amorphous In-Ga-Zn-O (In:Ga:Zn = 3:1:2), Zn atom (bonded to 4 O; 3.75 Å from the defect) at an O vacancy (charge 0; the missing O was bonded to 2 In, 1 Ga and 1 Zn; nearest metals Ga at 1.5 Å, In at 1.9 Å, Zn at 2.0 Å, In at 2.6 Å and Ga at 3.0 Å) by LAK on r2SCAN geometries (remark: such values missed their lab check; a learned potential made the glass) -> ⁶⁷Zn C_Q -13.5 MHz
dissociation of adsorbed Al(CH3)ClF into adsorbed Al(CH3)Cl and F on the Al/Ir-terminated IrAl(110) surface by rev-vdW-DF2 (remark: this method missed its lab check) -> activation energy from the adsorbed reactant 1.05 eV, apparent activation energy relative to the gas-phase reactant -1.01 eV